First-principles data

| Compound | Case | Functional | Remark | Quadrupole coupling eQVzz/h of ⁴⁷Ti [MHz] |
|---|---|---|---|---|
| rutile O2Ti | substitutional Pd impurity at the Ti site, charge -2, spin 1, about D2h symmetry, nucleus: Ti with 6 O at 1.86 to 2.03 Å, 3.53 Å from the atom with the most spin, mean of 4 alike | PBEsol on HSE06 geometries | not checked against measurements | 16.4 |